Computed values

formula; system; method; remark; result
HfCl4 on Si(111) terminated by one OH group per surface Si atom; molecular adsorption, coverage 0.87 nm⁻²; RPBE-D3//r2SCAN+rVV10; "not checked against measurements; an idealized termination"; adsorption energy (negative if bound) -0.63 eV
NH3 precursor or reactant on a fluorinated monoclinic ZrO2(-111) surface with 18.0 fluorine atoms per nm²; molecular adsorption, coverage 0.75 nm⁻²; RPA+rSE@PBEsol//r2SCAN+rVV10; "not checked against measurements; the surface is metastable, as it has a lower form; a bond of the surface opens"; adsorption energy (negative if bound) -1.30 eV
HBr adsorbed on chlorinated rutile TiO2(110), with 2.6 terminal Cl and 2.6 bridging Cl per nm²; coverage 0.87 per nm², intact; r2SCAN+rVV10; "not checked against measurements; depends on the slab's thickness; at best metastable, as a reacted form is lower in r2SCAN+rVV10"; adsorption energy (negative if bound) -0.57 eV
octafluorocyclobutane adsorbed on β-Si3N4(0001) with 6.0 F and 6.0 NH per nm²; molecular adsorption, coverage 0.67 nm⁻²; r2SCAN+rVV10; not checked against measurements; adsorption energy (negative if bound) -0.51 eV
atomic F adsorbed on hydroxylated monoclinic HfO2(-111), with 2.3 terminal OH and 2.3 bridging OH per nm²; coverage 0.76 per nm²; HSE06-D3//r2SCAN+rVV10; not checked against measurements; "adsorption energy (negative if bound) -2.55 eV; adsorption energy with respect to 1/2 F2(g) -1.78 eV"
CF2 adsorbed on germanium (100)-(2×1) with one OH and one H on every dimer, the OH groups lined up on the same side of the row; molecular adsorption, coverage 0.78 nm⁻²; RPBE-D3//r2SCAN+rVV10; "not checked against measurements; at best metastable, as a reacted form is lower in r2SCAN+rVV10"; adsorption energy (negative if bound) -0.29 eV
NbF5/Cu(111), clean surface; molecular adsorption, coverage 1.14 nm⁻²; rev-vdW-DF2; "the same calculation in r2SCAN+rVV10 missed its lab check; counts from the monomer, though the vapour can be largely dimers"; adsorption energy (negative if bound) -0.29 eV
CF2 adsorbed on the clean AlN(10-10) surface; molecular adsorption, coverage 1.08 nm⁻²; ωB97M-V//r2SCAN+rVV10; "not checked against measurements; at best metastable, as a reacted form is lower in r2SCAN+rVV10"; adsorption energy (negative if bound) -2.53 eV
thiophene adsorbed on Mo(110), with half a layer of O in threefold hollows (2×1); coverage 0.89 per nm², intact; vdW-DF2; not checked against measurements; adsorption energy (negative if bound) -0.58 eV
CH3N(CH3)CH2CHNCH3 adspecies on the Si termination of CoSi2(111); -; optB88-vdW//rev-vdW-DF2; the same calculation in rev-vdW-DF2 missed its lab check; "adsorption energy E_ads (negative = bound) -2.04 eV; formation energy referenced to gas-phase CH4, NH3 and H2 3.89 eV"
OH adsorbed on hydroxylated β-Ga2O3(010), with 5.8 terminal OH and 5.8 bridging OH per nm²; molecular adsorption, coverage 0.73 nm⁻²; ωB97M-V//r2SCAN+rVV10; not checked against measurements; adsorption energy (negative if bound) -0.71 eV
GaEt3 adsorbed on hydroxylated hexagonal La2O3(0001), with 10.0 OH per nm²; coverage 0.83 per nm², intact; r2SCAN+rVV10; "not checked against measurements; one of several forms of this termination; the surface is metastable, as it has a lower form"; adsorption energy (negative if bound) -1.75 eV
SiCl3F on Si-terminated MnP-type RhSi(011), axes b < a < c; -; RPBE//rev-vdW-DF2; the same calculation in rev-vdW-DF2 missed its lab check; "adsorption energy E_ads (negative = bound) 0.27 eV; energy of formation from HF(g), SiH4(g), HCl(g) and H2(g) -2.95 eV"
CH2CCH2/Ru(0001); -; optB88-vdW//rev-vdW-DF2; the same calculation in rev-vdW-DF2 missed its lab check; "adsorption energy E_ads (negative = bound) -2.42 eV; formation energy relative to CH4(g) and H2(g) 2.22 eV"
SiHCl3/Ti5Si3(0001) with mixed Si/Ti termination; -; RPBE//rev-vdW-DF2; "the same calculation in rev-vdW-DF2 missed its lab check; its magnetic state may differ from rev-vdW-DF2's; the program warned about an electronic state"; "adsorption energy E_ads (negative = bound) -1.41 eV; formation energy referenced to gas-phase HCl, SiH4 and H2 -3.55 eV"
CH3NC(CH3)NCH2/Ni(111); -; r2SCAN+rVV10//rev-vdW-DF2; the same calculation in rev-vdW-DF2 missed its lab check; "adsorption energy E_ads (negative = bound) -3.00 eV; formation energy referenced to gas-phase CH4, NH3 and H2 3.91 eV"
SbH3 adsorbed on the α-cristobalite SiO2 (101) surface (4.9 single silanols nm⁻²); molecular adsorption, coverage 0.61 nm⁻²; r2SCAN+rVV10; this method missed its lab check; adsorption energy (negative if bound) -0.26 eV
CO adsorbed on Rh(111) precovered with 7.9 O per nm²; 1.01 nm² cell; r2SCAN+rVV10//rev-vdW-DF2; "the same calculation in rev-vdW-DF2 missed its lab check on clean surfaces; the layer rearranges into a higher form than its reference, and a lower one may exist; the search may have missed a lower arrangement of the layer; the slab's lower magnetic state isn't used"; "adsorption energy E_ads (negative = bound) -1.60 eV; coverage-induced change in adsorption energy from the clean surface (positive if weaker) 0.70 eV"
HfCl4 adsorbed on GaAs(100)-(2×2), ending in As-S pairs; molecular adsorption, coverage 0.78 nm⁻²; HSE06-D3//r2SCAN+rVV10; not checked against measurements; adsorption energy (negative if bound) -1.18 eV
Al(CH3CH(CH2)CH3)2(N(CH3)2) adsorbed on Al-terminated Al3Ti(110); -; r2SCAN+rVV10//rev-vdW-DF2; the same calculation in rev-vdW-DF2 missed its lab check; "adsorption energy E_ads (negative = bound) -1.96 eV; formation energy (reference phases: Al(s), CH4(g), NH3(g), H2(g)) 5.67 eV"
TaCl5 adspecies on the Si termination of TaSi2(10-12); -; rev-vdW-DF2; this method missed its lab check; "adsorption energy E_ads (negative = bound) -1.81 eV; energy of formation from Ta(s), HCl(g) and H2(g) -5.77 eV"
Ti(C6H6)2 adsorbed on Si-terminated C49-TiSi2(021) (axes a < c < b); -; rev-vdW-DF2; this method missed its lab check; "adsorption energy E_ads (negative = bound) -0.89 eV; energy of formation from Ti(s), CH4(g) and H2(g) 11.72 eV"
SiH2I2 on Ni/Si-terminated NiSi(111) in the presence of preadsorbed silicon (2.6 × 10¹⁴ atoms/cm²); surface cell area 1.16 nm²; optB88-vdW//rev-vdW-DF2; the same calculation in rev-vdW-DF2 missed its lab check on clean surfaces; adsorption energy E_ads (negative = bound) -0.72 eV
cyclo[C(CH2CH3)CH2CH2CH2CH] adsorbed on Al/Co-terminated CoAl(110); -; r2SCAN+rVV10//rev-vdW-DF2; "the same calculation in rev-vdW-DF2 missed its lab check; the slab's lower magnetic state isn't used"; "adsorption energy E_ads (negative = bound) -1.33 eV; formation energy relative to CH4(g) and H2(g) 5.32 eV"
SiCl4/Ag(111), clean surface; molecular adsorption, coverage 0.87 nm⁻²; vdW-DF2; "the same calculation in r2SCAN+rVV10 missed its lab check; at best metastable, as a reacted form is lower in r2SCAN+rVV10"; adsorption energy (negative if bound) -0.35 eV
CF3 adsorbed on the clean TiN(100) surface; molecular adsorption, coverage 0.86 nm⁻²; r2SCAN+rVV10; this method missed its lab check; adsorption energy (negative if bound) -2.72 eV
SiCl3N(CH3)2 adsorbed on Si-terminated Mo3Si(110); -; RPBE//rev-vdW-DF2; "the same calculation in rev-vdW-DF2 missed its lab check; an adsorbed state has a lower form, perhaps behind a barrier"; "adsorption energy E_ads (negative = bound) 0.50 eV; formation energy relative to CH4(g), NH3(g), SiH4(g), HCl(g) and H2(g) 0.31 eV"
O3 on hydroxylated wurtzite-phase ZnO(0001) carrying 5.6 μ-OH groups per nm²; molecular adsorption, coverage 0.92 nm⁻²; RPBE-D3//r2SCAN+rVV10; "not checked against measurements; the gap nearly closes, so it's sensitive to the cell and method; the slab has an unscreened polarization field; a bond of the surface opens"; adsorption energy (negative if bound) -1.05 eV
AlHCl2/Ir(111); -; RPBE//rev-vdW-DF2; "the same calculation in rev-vdW-DF2 missed its lab check; a bond is so stretched that an adsorbate may be little more than its pieces"; "adsorption energy E_ads (negative = bound) -2.15 eV; energy of formation from Al(s), HCl(g) and H2(g) -3.77 eV"
HCl adsorbed at the hydroxylated (111) facet of bixbyite-structured In2O3 bearing 3.4 bridging OH groups per nm²; molecular adsorption, coverage 0.56 nm⁻²; RPA+rSE@PBEsol//r2SCAN+rVV10; "not checked against measurements; at best metastable, as a reacted form is lower in r2SCAN+rVV10"; adsorption energy (negative if bound) -0.25 eV
InMe3 adsorbed on bare Al(111); coverage 0.91 per nm², intact; vdW-DF2; "the same calculation in r2SCAN+rVV10 missed its lab check; at best metastable, as a reacted form is lower in r2SCAN+rVV10"; adsorption energy (negative if bound) -0.57 eV
adsorbed H2O on a bare monoclinic WO3 (001) surface; molecular adsorption, coverage 0.92 nm⁻²; RPBE-D3//r2SCAN+rVV10; -; adsorption energy (negative if bound) -0.81 eV